Calculated properties

CsInO2 [Pbca] | HSE06 hybrid DFT | theoretical Eg 3.45 eV
Cs3AlO3 [P2_1/c] | HSE06 hybrid DFT | theoretical Eg 3.76 eV